{"compound": "SrGa2Te4", "space_group": "Cccm, no. 66", "system": "neutral Te vacancy (site 1 of 2), 28-atom cell, chemical potentials of the pure elements", "method": "optB88-vdW", "remark": "doubtful: it includes the strain energy of another functional's geometry", "energy of formation [eV]": 1.80}
{"compound": "Ca5Si2Bi", "space_group": "Fmmm, no. 69", "system": "neutral Ca self-interstitial, 32-atom cell, chemical potentials of the pure elements", "method": "DFT (PBEsol)", "energy of formation [eV]": 2.46}
{"compound": "BaPbSn2O6", "space_group": "Pmm2, no. 25", "system": "neutral Ba self-interstitial, 40-atom cell, chemical potentials of the pure elements", "method": "DFT-LDA", "remark": "doubtful: it includes the strain energy of another functional's geometry", "energy of formation [eV]": 3.13}
{"compound": "Sc2Ta3C4", "space_group": "C2/m, no. 12", "system": "neutral Sc vacancy, 27-atom cell, chemical potentials of the pure elements", "method": "r2SCAN+SOC", "energy of formation [eV]": 5.05}